crystal, space group, case, theory, remark, result
Sn3Ge3N8, #166, -, r2SCAN meta-GGA, -, lattice constant a 6.091 Å; lattice constant c 15.10 Å; density 7.045 g/cm³; mean distance to the nearest neighbour 2.036 Å
Sc3Co6In2Ga, #12, -, HISS+SOC, -, computed band gap 0.00 eV
Ta2MoIr, #225, -, HSE06 hybrid DFT, without LO-TO splitting, highest zone-center phonon 243 cm-1
stannite-type Cu2HgSiTe4, -, "+3% (110) biaxial strain, out-of-plane dimension fixed", HSE06 hybrid DFT, -, "computed smallest direct gap 0.636 eV; energy relative to the unstrained cell 17.42 meV/atom; mean in-plane stress, positive in tension 3.077 GPa"